Simulation summary

r2SCAN+rVV10 predicts that SiMe4 adsorbed on bare Cu(100) (coverage 0.99 per nm², intact) has a shortest H-Cu bond length between adsorbate and surface of 2.31 Å and a largest C-H bond length change upon adsorption of 0.010 Å.